Computed values

When Mg3W5Ag2 [Pmma] is calculated with DFT (r2SCAN), the mean atomic volume is 17 Å3/atom. We ran DFT (r2SCAN) on PtGaSi2 [R-3m] and found that its mean atomic volume is 19 Å3/atom. We ran DFT (r2SCAN) on SrAlSbO₄ [No. 2] and found that its mean atomic volume is 15 Å3/atom. When MoF4 [I4/m] is calculated with r2SCAN+U+rVV10, the mean atomic volume is 13 Å3/atom.